Computed values

According to vdW-DF2, Ga2Al4N3P3 (space group P3m1) has a computed highest occupied to lowest unoccupied eigenvalue gap of 0.000 eV.

According to HSE06 hybrid DFT, a neutral Ge vacancy (V(Ge)) in SnGe₂Si₅ (space group I4̄2m) (32-atom cell) has a computed highest occupied to lowest unoccupied eigenvalue gap of 0.000 eV.

According to WC, Ge replacing Al (Ge(Al)) (site 1 of 2) in In₂Ga₃Al₂P₇ (space group R3m) (25% Ge) has a computed highest occupied to lowest unoccupied eigenvalue gap of 0.000 eV.

According to PBEsol0, Br replacing S (Br(S)) (site 3 of 4) in HfZrS₂Se₂ (space group P3m1) (1 in 12) has a computed highest occupied to lowest unoccupied eigenvalue gap of 0.000 eV.